DFT results

Calculations on the reaction triazole → C2H2N3* + H* (by N-H scission, opening one of the surface's Si-O bonds; triazole = 1,2,4-triazole) on amorphous SiO2 with 4.1 OH per 100 Å² of surface (surface cell area 1.45 nm²) with r²SCAN+rVV10 (remark: one patch of a glass that a learned potential made; the slab has a lower form) yield a H-O distance at the transition state (a bond that the reaction forms) of 1.01 Å, a N-Si distance at the transition state (a bond that the reaction forms) of 1.83 Å, a N-H distance at the transition state (a bond that the reaction breaks) of 1.60 Å, a O-Si distance at the transition state (a bond that the reaction breaks) of 2.48 Å and a lower bound on the transition state's imaginary frequency of 102 cm-1.